Calculations on the (0001) surface plane of AuN4Sr8 (space group No. 166) (outermost layer half a layer of Au, subsurface 4 Sr) with r2SCAN+rVV10 yield a work function of 3.33 eV. Calculations on the (0001) surface plane of Co6LaSi4 (space group No. 187) (outermost layer Co3Si3, subsurface LaCo3Si) with DFT (r2SCAN) yield a work function of 4.65 eV.